Simulation summary

r2SCAN+DMFT at 600 K with a fixed double counting predicts that MnCoGa [I4mm] (double counting: fixed, kelvin: 600) has a DMFT magnetic-ion character of the band-edge states (lesser of the two edge values, 0 if there is no gap or a broad band defines it) of 0.00 %.